Crystal & Symmetry & observed & Functional & ΔEf [eV/atom] \\
\hline
hexagonal InN3Zr4 & P63/mmc, No. 194 & - & r2SCAN & -1.59 \\
orthorhombic CsCu3S3 & Cmcm, No. 63 & - & r2SCAN & -0.54 \\
fluorapatite (Ca5FO12P3) & - & formation enthalpy = -3287.4 kcal/mol for Ca10F2(PO4)6 (fluorapatite) & r2SCAN & -3.26 \\
LiPaPd6 & Fm-3m & - & r2SCAN & -0.62 \\